Within HSE06, KCuMnS2 in Cccm is found to have a calculated least direct gap of 2.94 eV.
Within HSE06, chalcopyrite AgFeSe$_{2}$ is found to have a calculated least direct gap of 1.81 eV.
CsTl2SbF6 in P-1 was studied in HSE06, where its calculated least direct gap equals 4.87 eV.
Within r²SCAN+rVV10, CsNaAu2S2 in Cm is found to have a calculated least direct gap of 2.20 eV.